DFT results

formula	case	functional	remark	result
an extra Cu atom in amorphous Ti37Al27C36	relaxed from the largest voids, mean over sites	PBEsol on r2SCAN geometries	not checked against measurements; a learned potential made the glass	heat of solution relative to bulk Cu -0.26 eV
reaction of [Ti(OH)4(H2O)2] with C3H7NO2 in water to give [Ti(C3H6NO2)(OH)3(H2O)] and 2 H2O	ligand, in any protonation state: β-alaninate	LC-ωPBE-D3(BJ)/SMD//B3LYP-D4 with no outer waters	not checked against measurements, and ωB97M-V/SMD's mean absolute error on binding constants is 8.1 log units	log10 equilibrium constant (25 °C) 6.1
atomic Cl adsorbed on dried amorphous SiO2, with strained, exposed Si and 1.4 free OH per nm²	coverage 0.69 per nm²	r2SCAN+rVV10	one small patch, and a learned potential made the glass; the surface is metastable, as it has a lower form	deformation energy of the surface 2.68 eV; interaction energy of the deformed adsorbate and surface -3.79 eV; ΔEc,nl on adsorption (nonlocal dispersion term) -0.11 eV; zero-point energy change upon adsorption (ΔZPE) 0.04 eV; largest harmonic wavenumber of the adsorbed species 565 cm^-1
monoclinic ZrO2	(O_i + O_i) complex, charge +1, spin 1/2, about C1 symmetry, nucleus: Zr with 8 O at 2.05 to 2.83 Å, 2.83 Å from the atom with the most spin	r2SCAN on HSE06 geometries	the isotropic part lacks core polarization; in a test radical the isotropic part was over 25% off the all-electron value	Zr-91 spin-dipolar hyperfine constant A_dip (A∥ = A_iso + 2A_dip) -2.66 MHz